Calculated properties

formula & symmetry & system & theory & remark & result \\
\hline
BeZnSnGeP4 & I-4, #82 & (100) surface plane, film 13.5 angstroms in thickness & PBEsol & - & surface energy σ 1.07 J/m² \\
(1 1 0) half-Heusler ScNiSb surface & F$\bar{4}$3m & 6.4 Å film & r²SCAN & - & WF 3.95 eV \\
Ga$_6$Se$_3$Te$_2$S & - & 2D sheet & HSE06@PBE & doubtful & valence band maximum below the vacuum level 5.98 eV \\
InAlCTe & R3m & - & PBEsol & - & hole eff. mass (directional harmonic avg.) 0.181 m0; G$_{VRH}$ 29.17 GPa; Young's modulus (Voigt–Reuss–Hill average) 75.48 GPa; second-order elastic constant C$_{11}$ 139.6 GPa; second-order elastic constant C$_{12}$ 45.89 GPa \\
hcp Ge & P63/mmc & (0001) surface, 5.0 Å film & LDA & - & D(E) averaged from about 0.2 eV below to about 0.2 eV above E$_F$ 0.277 states/eV per atom \\
MoWPt$_3$Au$_3$ & I4mm & - & LDA & - & D(E) averaged from about 0.4 eV below to about 0.4 eV above E$_F$ 1.494 states/eV per atom \\
greenockite (cadmium sulphide) & - & (11$\bar{2}$0)-oriented surface, 10.3 Å film & PET-OMat-S (machine-learned potential) & - & surface energy σ 0.32 J/m² \\
HfSnS$_4$ & - & (110)-oriented slab, about 8 Å thick ({100} on the underlying cubic axes) & r²SCAN & - & valence band maximum below the vacuum level 6.40 eV \\
(0001) Ni$_3$Sn surface & P6$_3$/mmc & 6.4 Å film & PBE & - & surface energy σ 1.38 J/m² \\
Sb$_2$SeTe$_2$ & P1 & V$_{Te}^{0}$ (site 2 of 4), 30-atom cell, from the pure elements & r2SCAN+D3(BJ) & doubtful: it includes the strain energy of another functional's geometry & E$_f$ 1.39 eV \\
NiAs-type PtSn & - & - & optB88-vdW & - & D(E) averaged from about 0.2 eV below to about 0.2 eV above E$_F$ 0.374 states/eV per atom; avg. Fermi velocity v$_F$ 9.509 10⁵ m/s \\
TaMnB4 & R3m & neutral Mn vacancy, under +1% of biaxial strain in the (0001) plane, 24-atom cell & PBEsol & - & average outward displacement of the defect's nearest neighbors -0.033 Å; largest host-atom relaxation distance 0.075 Å \\